Task: estimate the rev-vdW-DF2 result for solid Ru(thd)3 (ordered C2/c representation of a disordered molecular crystal, 4-formula-unit primitive cell, hypothetically packed as in the analogous Sc compound).
Answer: mean Ru-O bond length 2.001 Å, shortest intermolecular C-H contact 2.68 Å, shortest intermolecular H-H contact 2.17 Å, shortest intermolecular C-C contact 3.41 Å and shortest intermolecular Ru-C contact 4.36 Å